First-principles data

When gaseous RhCp(CO)(thf) (name: carbonyl(cyclopentadienyl)(tetrahydrofuran)rhodium) is calculated with G0W0@ωB97X-D3(BJ)//ωB97X-D3(BJ) (remark: not checked against measurements), the IE of occupied level 13, numbered from the top with degenerate levels merged is 14.3 eV, the IE of occupied level 14, numbered from the top with degenerate levels merged is 14.6 eV, the IE of occupied level 15, numbered from the top with degenerate levels merged is 14.7 eV, the IE of occupied level 16, numbered from the top with degenerate levels merged is 15.1 eV, the IE of occupied level 17, numbered from the top with degenerate levels merged is 16.2 eV and the IE of occupied level 18, numbered from the top with degenerate levels merged is 17.4 eV. We ran G0W0@ωB97X-D3(BJ)//ωB97X-D3(BJ) on gaseous Mn(iPr-amd) (name: (N,N'-diisopropylacetamidinato)manganese) (remark: not checked against measurements) and found that its IE of occupied level 13, numbered from the top with degenerate levels merged is 12.2 eV, its IE of occupied level 14, numbered from the top with degenerate levels merged is 12.4 eV, its IE of occupied level 15, numbered from the top with degenerate levels merged is 12.5 eV, its IE of occupied level 16, numbered from the top with degenerate levels merged is 12.5 eV, its IE of occupied level 17, numbered from the top with degenerate levels merged is 12.8 eV and its IE of occupied level 18, numbered from the top with degenerate levels merged is 12.8 eV. When gaseous Mo(iPrCp) (name: (isopropylcyclopentadienyl)molybdenum) is calculated with G0W0@ωB97X-D3(BJ)//ωB97X-D3(BJ) (remark: not checked against measurements), the IE of occupied level 13, numbered from the top with degenerate levels merged is 13.1 eV, the IE of occupied level 14, numbered from the top with degenerate levels merged is 13.2 eV, the IE of occupied level 15, numbered from the top with degenerate levels merged is 13.5 eV, the IE of occupied level 16, numbered from the top with degenerate levels merged is 14.2 eV, the IE of occupied level 17, numbered from the top with degenerate levels merged is 14.5 eV and the IE of occupied level 18, numbered from the top with degenerate levels merged is 15.3 eV. We ran G0W0@ωB97X-D3(BJ)//ωB97X-D3(BJ) on gaseous WCp(CO)(NO) (name: carbonyl(cyclopentadienyl)(nitrosyl)tungsten) (remark: not checked against measurements; a ground state's spin is unsure) and found that its IE of occupied level 13, numbered from the top with degenerate levels merged is 17.9 eV, its IE of occupied level 14, numbered from the top with degenerate levels merged is 18.2 eV, its IE of occupied level 15, numbered from the top with degenerate levels merged is 18.7 eV, its IE of occupied level 16, numbered from the top with degenerate levels merged is 20.8 eV, its IE of occupied level 17, numbered from the top with degenerate levels merged is 23.3 eV and its IE of occupied level 18, numbered from the top with degenerate levels merged is 27.7 eV. When gaseous CrOBr3 (name: tribromooxochromium) is calculated with G0W0@ωB97X-D3(BJ)//ωB97X-D3(BJ) (remark: not checked against measurements), the IE of occupied level 13, numbered from the top with degenerate levels merged is 13.4 eV, the IE of occupied level 14, numbered from the top with degenerate levels merged is 13.4 eV, the IE of occupied level 15, numbered from the top with degenerate levels merged is 14.9 eV, the IE of occupied level 16, numbered from the top with degenerate levels merged is 15.1 eV, the IE of occupied level 17, numbered from the top with degenerate levels merged is 15.3 eV and the IE of occupied level 18, numbered from the top with degenerate levels merged is 24.3 eV. When gaseous MoCl5(SH) (name: pentachloro(sulfanyl)molybdenum) is calculated with G0W0@ωB97X-D3(BJ)//ωB97X-D3(BJ) (remark: not checked against measurements), the IE of occupied level 13, numbered from the top with degenerate levels merged is 23.2 eV, the IE of occupied level 14, numbered from the top with degenerate levels merged is 24.8 eV, the IE of occupied level 15, numbered from the top with degenerate levels merged is 25.1 eV and the IE of occupied level 16, numbered from the top with degenerate levels merged is 25.7 eV. We ran G0W0@ωB97X-D3(BJ)//ωB97X-D3(BJ) on gaseous In(tBu)2 (name: bis(tert-butyl)indium) (remark: not checked against measurements) and found that its IE of occupied level 13, numbered from the top with degenerate levels merged is 17.7 eV, its IE of occupied level 14, numbered from the top with degenerate levels merged is 22.1 eV, its IE of occupied level 15, numbered from the top with degenerate levels merged is 23.4 eV, its IE of occupied level 16, numbered from the top with degenerate levels merged is 23.7 eV and its IE of occupied level 17, numbered from the top with degenerate levels merged is 24.9 eV. When gaseous FeOF2 (name: difluorooxoiron) is calculated with G0W0@ωB97X-D3(BJ)//ωB97X-D3(BJ) (remark: not checked against measurements), the IE of occupied level 13, numbered from the top with degenerate levels merged is 17.0 eV, the IE of occupied level 14, numbered from the top with degenerate levels merged is 17.5 eV, the IE of occupied level 15, numbered from the top with degenerate levels merged is 18.0 eV, the IE of occupied level 16, numbered from the top with degenerate levels merged is 18.2 eV, the IE of occupied level 17, numbered from the top with degenerate levels merged is 29.6 eV and the IE of occupied level 18, numbered from the top with degenerate levels merged is 30.6 eV. When gaseous HfCl3(Me-amd) (name: trichloro(N,N'-dimethylacetamidinato)hafnium) is calculated with G0W0@ωB97X-D3(BJ)//ωB97X-D3(BJ) (remark: not checked against measurements), the IE of occupied level 13, numbered from the top with degenerate levels merged is 15.1 eV, the IE of occupied level 14, numbered from the top with degenerate levels merged is 15.5 eV, the IE of occupied level 15, numbered from the top with degenerate levels merged is 16.5 eV, the IE of occupied level 16, numbered from the top with degenerate levels merged is 17.1 eV, the IE of occupied level 17, numbered from the top with degenerate levels merged is 18.2 eV and the IE of occupied level 18, numbered from the top with degenerate levels merged is 21.9 eV. When gaseous Hf(NH2)(NMe2)3 (name: amidotris(dimethylamido)hafnium) is calculated with G0W0@ωB97X-D3(BJ)//ωB97X-D3(BJ) (remark: not checked against measurements), the IE of occupied level 13, numbered from the top with degenerate levels merged is 15.4 eV, the IE of occupied level 14, numbered from the top with degenerate levels merged is 15.8 eV, the IE of occupied level 15, numbered from the top with degenerate levels merged is 19.6 eV, the IE of occupied level 16, numbered from the top with degenerate levels merged is 22.6 eV, the IE of occupied level 17, numbered from the top with degenerate levels merged is 25.0 eV and the IE of occupied level 18, numbered from the top with degenerate levels merged is 26.8 eV. We ran G0W0@ωB97X-D3(BJ)//ωB97X-D3(BJ) on gaseous CoCp(CO)(CNMe) (name: carbonyl(cyclopentadienyl)(methyl isocyanide)cobalt) (remark: not checked against measurements) and found that its IE of occupied level 13, numbered from the top with degenerate levels merged is 14.7 eV, its IE of occupied level 14, numbered from the top with degenerate levels merged is 15.2 eV, its IE of occupied level 15, numbered from the top with degenerate levels merged is 16.4 eV, its IE of occupied level 16, numbered from the top with degenerate levels merged is 17.3 eV, its IE of occupied level 17, numbered from the top with degenerate levels merged is 17.7 eV and its IE of occupied level 18, numbered from the top with degenerate levels merged is 17.7 eV. We ran G0W0@ωB97X-D3(BJ)//ωB97X-D3(BJ) on gaseous CBrI2 (name: bromodiiodomethyl radical) (remark: not checked against measurements) and found that its IE of occupied level 13, numbered from the top with degenerate levels merged is 17.8 eV, its IE of occupied level 14, numbered from the top with degenerate levels merged is 18.5 eV, its IE of occupied level 15, numbered from the top with degenerate levels merged is 21.8 eV, its IE of occupied level 16, numbered from the top with degenerate levels merged is 23.2 eV and its IE of occupied level 17, numbered from the top with degenerate levels merged is 26.1 eV. We ran G0W0@ωB97X-D3(BJ)//ωB97X-D3(BJ) on gaseous TiCp2Me (name: bis(cyclopentadienyl)(methyl)titanium) (remark: not checked against measurements) and found that its IE of occupied level 13, numbered from the top with degenerate levels merged is 18.0 eV, its IE of occupied level 14, numbered from the top with degenerate levels merged is 20.5 eV, its IE of occupied level 15, numbered from the top with degenerate levels merged is 22.5 eV and its IE of occupied level 16, numbered from the top with degenerate levels merged is 26.9 eV. We ran G0W0@ωB97X-D3(BJ)//ωB97X-D3(BJ) on gaseous MoCpBr2 (name: dibromo(cyclopentadienyl)molybdenum) (remark: not checked against measurements) and found that its IE of occupied level 13, numbered from the top with degenerate levels merged is 11.1 eV, its IE of occupied level 14, numbered from the top with degenerate levels merged is 11.2 eV, its IE of occupied level 15, numbered from the top with degenerate levels merged is 11.4 eV, its IE of occupied level 16, numbered from the top with degenerate levels merged is 11.8 eV, its IE of occupied level 17, numbered from the top with degenerate levels merged is 14.5 eV and its IE of occupied level 18, numbered from the top with degenerate levels merged is 14.6 eV. We ran G0W0@ωB97X-D3(BJ)//ωB97X-D3(BJ) on gaseous In(iPr-fmd)2 (name: bis(N,N'-diisopropylformamidinato)indium) (remark: not checked against measurements) and found that its IE of occupied level 13, numbered from the top with degenerate levels merged is 13.0 eV, its IE of occupied level 14, numbered from the top with degenerate levels merged is 13.4 eV, its IE of occupied level 15, numbered from the top with degenerate levels merged is 13.6 eV, its IE of occupied level 16, numbered from the top with degenerate levels merged is 14.2 eV, its IE of occupied level 17, numbered from the top with degenerate levels merged is 14.6 eV and its IE of occupied level 18, numbered from the top with degenerate levels merged is 15.1 eV.